Formula; Case; Functional; Remark; Core-level Si 2p binding energy (from the Fermi level, calibrated to one measured line) [eV]
Mo(110)/a-SiO2/Mo(110) (+1.8 O/nm²); "Si atom (bonded to 4 O at 1.57 to 1.67 Å; 3.0 Å from the defect's centre; 4.5 Å into the amorphous SiO2 from the electrode's outer plane) at Mg on Si's site (3.2 Å into the amorphous SiO2 from the electrode's outer plane) in a stack"; LAK ΔSCF on r2SCAN geometries; "atoms' shifts narrowly missed their lab check; one small model of the interface; the stack has a lower, rebuilt form; includes a wider rearrangement of the stack; the oxide's binding energies are probably too high"; 103.29
TiN(001)/monoclinic HfO2(010)/TiN(001) capacitor; "added Si atom (bonded to 4 O at 1.61 to 1.68 Å; 3.1 Å into the monoclinic HfO2(010) from the electrode's outer plane) at Si on Hf's site (3.1 Å into the monoclinic HfO2(010) from the electrode's outer plane) in a stack"; PBEsol ΔSCF on r2SCAN geometries; "atoms' shifts narrowly missed their lab check; one small model of the interface; the stack has a lower, rebuilt form; includes a wider rearrangement of the stack; the oxide's binding energies are probably too high"; 103.32